Within PBEsol on HSE06 geometries, a Cu_i-Ca_Hf pair in m-hafnium(IV) oxide (charge 0, spin 1/2, about C1 symmetry, nucleus: Hf with 7 O at 2.05 to 2.22 Å and 1 Cu at 2.58 Å, 2.58 Å from the atom with the most spin) is found to have a site spin magnetisation (Voronoi-cell integration) of -0.004 electrons.
Cr on Ti's site in rutile TiO2 (P42/mnm) (charge +1, spin 1/2, about C1 symmetry, nucleus: Cr with 6 O at 1.62 to 2.25 Å, part of the defect and with the most spin) was studied in hybrid DFT (HSE06), where its site spin magnetisation (Voronoi-cell integration) equals 1.152 electrons, its spin-up minus spin-down s occupation in the atom's PAW sphere equals 0.009 electrons, its p contribution to the site's PAW-sphere spin magnetisation equals 0.012 electrons and its N_d↑ − N_d↓ in the atom's PAW sphere equals 1.145 electrons.
An O_i-Mg_Si pair in 4H-carborundum (P6_3mc, No. 186) (4H polytype, charge -1, spin 1/2, on the quasi-cubic site of Si, about Cs symmetry, nucleus: Si with 1 O at 1.63 Å and 3 C at 1.84 to 1.85 Å, 2.63 Å from the atom with the most spin) was studied in PBEsol on HSE06 geometries, where its site spin magnetisation (Voronoi-cell integration) equals 0.015 electrons.
A V_O-Sr_Hf pair in hafnium zirconate (Pc, No. 7) (polar orthorhombic phase, Hf and Zr in alternate (001) planes, charge +1, spin 1/2, on the O site with 2 Hf and 1 Zr at a mean 2.11 Å, about C1 symmetry, nucleus: Hf with 8 O at 2.05 to 2.83 Å, 2.83 Å from the atom with the most spin) was studied in DD-PBE0 on HSE06 geometries (remark: this charge is never the stable one), where its site spin magnetisation (Voronoi-cell integration) equals -0.007 electrons.